## 3R-MoSSe (space group R3m), 2D form, 4 ML
PBE+D3(BJ) results
average nearest-neighbor distance ⟨d_NN⟩: 2.445 Å
vertical distance between the top and bottom atoms: 21.74 Å
average interlayer spacing: 6.165 Å

## Ge2N2O (space group Cmc21), (010) surface, 5.8 Å film
DFT-PBEsol results
γ_surf: 1.61 J m-2

## CoFe, (110) film, about 8 Å thick
DFT (LDA) results
magnetic moment: 2.24 μB per atom

## orthorhombic ordered Sn₀.₅Ge₀.₅O₂ (space group Cmmm), (1 0 0) facet, t_film = 6.5 Å
DFT-PBE results
remark: doubtful: it includes the strain energy of another functional's geometry
γ_surf: 0.84 J m-2

## orthorhombic ordered GaP₀.₄As₀.₆ (space group Imm2)
DFT-r2SCAN results
cell parameter a: 3.946 Å
b: 19.72 Å
length of lattice vector c: 5.576 Å
crystal density: 4.863 g cm⁻³
average nearest-neighbor distance ⟨d_NN⟩: 2.391 Å
minimum distance between any two atoms: 2.363 Å

## spinel magnesium gallate, neutral interstitial oxygen, 28-atom supercell, referenced to the pure elements
revPBE results
remark: doubtful: it includes the strain energy of another functional's geometry
energy of formation: 2.82 eV

## W3Ti5Si6Ge2 (space group Pmm2)
optB86b-vdW results
DOS within ~0.4 eV of E_F: 0.521 states/eV per atom

## BaSbCl (space group Cc)
DFT-PBE results
calculated band gap E_g: 0.15 eV

## monoclinic ordered Zr₀.₅Ti₀.₅O₂ (space group P2/c), (0 0 1) facet, t_film = 10.2 Å
DFT-PBE results
valence band maximum below the vacuum level: 5.88 eV

## monoclinic ordered MgZnSi₀.₅Ge₀.₅S₄ (space group C2/m)
MACE-MPA-0 (machine-learned potential) results
isotropic shear modulus μ (Hill approximation): 23.55 GPa
Young's modulus (Voigt–Reuss–Hill average): 63.78 GPa
maximum zone-centre phonon frequency ω_max of the modelled cell: 381.5 1/cm
ΔH_mix relative to MgZnGeS₄ (Imma) and MgZnSiS₄ (Imma): 1.247 meV atom⁻¹
Voigt-Reuss-Hill Poisson ratio ν_VRH: 0.354
isotropic aggregate V_P: 5.645 km/s

## rhombohedral antimony(III) telluride (space group R3̄m), 2D form, 2 ML
DFT-r2SCAN results
calculated minimum vertical band gap: 0.513 eV

## 3C-SiC (space group F-43m), (110) surface, 6.2 Å film, hydrogen-capped
DFT-PBE results
calculated minimum vertical band gap: 2.468 eV
experiment: bulk SiC (3C, F-43m): smallest direct gap = 6.0 eV (298 K)

## orthorhombic chromium monoboride, phosphorus substituting for boron, 1-in-12 replacement
DFT-r2SCAN results
DOS within ~0.4 eV of E_F: 0.630 states/eV per atom

## monoclinic OsRuAl₄ (space group C2/m), (1 1 0) facet, t_film = 5.9 Å
DFT-PBE results
calculated band gap E_g: 0.00 eV

## monoclinic Ru₂PtNi (space group Cm), (0 1 0) facet, t_film = 6.6 Å
DFT-PBEsol results
DOS within ~0.2 eV of E_F: 1.676 states/eV per atom

## orthorhombic Ti₃NbC₂ (space group Imm2), neutral titanium monovacancy (site 1 of 3), simulation box of 24 atoms
DFT-r2SCAN results
DOS within ~0.4 eV of E_F: 0.545 states/eV per atom